Calculated properties

Task: estimate the r2SCAN+rVV10 result for PdGeSb in Pbca.
Answer: formation energy -0.3 eV/atom

Task: estimate the HSE06 result for Cd3MnTe4 in Pmm2.
Answer: calculated least direct gap 2.01 eV